First-principles data

Q: What does r2SCAN give for rhombohedral Ga2Y3N5 (space group R3m)?
A: The volumetric mass density is 5.095 g/cm^3, the average nearest-neighbour interatomic distance is 2.076 Å, the a-axis lattice constant is 3.520 Å, the cell parameter along the c axis is 43.38 Å and the avg. NN distance at the Y site (4 neighbors) is 2.224 Å.

Task: estimate the PBEsol result for Tl2SnPbS3 (space group Cm).
Answer: V/N 26.4 Å3/atom

Q: What does r2SCAN give for triclinic AgTeO (space group P1) (-3% (001) biaxial strain)?
A: The static dielectric constant κ is 16.5.

Task: estimate the PET-OMat-S (machine-learned potential) result for cubic InSnAs (space group F-43m) (remark: doubtful: the cell is unstable against strain in DFT).
Answer: elastic modulus C11 52.25 GPa, elastic modulus C12 48.16 GPa and elastic modulus C44 -9.50 GPa